compound  symmetry  case  method  remark  result
Mg<sub>2</sub>CdSe<sub>3</sub>  #9  selenium self-interstitial  HSE  further charges may be stable  ε(2+/0) − E<sub>v</sub> 0.67 eV; E<sub>c</sub> − ε(2+/0) 2.22 eV
(10-11)-oriented KGdS<sub>2</sub> surface  #166  terminated by half a plane of K, with S beneath, from the bulk band edges  HSE  -  ionization energy 5.11 eV
Zn<sub>2</sub>TeSe  #115  tellurium on the zinc site  HSE  further charges may be stable  ε(2+/+) − E<sub>v</sub> 0.21 eV; E<sub>c</sub> − ε(2+/+) 1.78 eV; ε(+/0) − E<sub>v</sub> 0.54 eV; E<sub>c</sub> − ε(+/0) 1.45 eV; ε(0/2−) − E<sub>v</sub> 1.61 eV; E<sub>c</sub> − ε(0/2−) 0.38 eV
rutile SnO<sub>2</sub>  -  complex of a zinc atom occupying a tin lattice site and a zinc atom occupying a tin lattice site  PBE0  Zn_Sn–Zn_Sn(-4) may not be converged  ε(3−/4−) − E<sub>v</sub> 3.13 eV
(001)-oriented YMg<sub>5</sub>Rh surface  #63  Mg-terminated, with Mg and Mg beneath  r²SCAN  -  work function Φ 3.57 eV
Mg<sub>2</sub>SiO<sub>4</sub>  #36  silicon self-interstitial  r²SCAN with HSE06 band edges  further charges may be stable  no-phonon line energy for electron trapping by the defect in charge state +4 3.57 eV; relaxation energy for electron capture in charge state +4 3.29 eV
(11-2)-oriented Ba<sub>6</sub>TeSe<sub>2</sub>S<sub>3</sub> surface  #12  Ba-terminated, with Ba<sub>4</sub>TeSe<sub>2</sub>S<sub>3</sub> beneath  r²SCAN+rVV10  -  shift of the outer Ba atoms toward the vacuum, relative to the slab midplane 0.01 Å
Nb<sub>2</sub>NiRuSn<sub>2</sub>  #122  nickel vacancy, at the allowed chemical potentials that minimize its formation energy  r²SCAN with HSE06 band edges  -  defect formation energy ΔH<sub>D</sub>,q (q = 0, E<sub>F</sub> = E<sub>V</sub>) 1.92 eV